Simulation summary

Calculations on Co on Hf's site in monoclinic HfO2 in P21/c (net spin 4 μB at charge -1 and 3 μB at charge -2) with HSE06 (remark: such energies were too low in their lab check) yield a vertical emission energy if radiative (electron capture at charge -1) of 2.55 eV and a vertical photoionization energy (electron release from charge -2) of 4.49 eV.